cubic GaAs, arsenic–gallium divacancy (V_{As}–V_{Ga}), charge +1, spin 1/2, about Cs symmetry, nucleus: As with 4 Ga at 2.45 to 2.47 Å, 4.08 Å from the atom with the most spin, mean of 2 alike by r2SCAN on HSE06 geometries (remark: sensitive to the k-mesh) -> ⁷⁵As nuclear quadrupole coupling constant 15.4 MHz, Voronoi atomic spin population ρ 0.045 electrons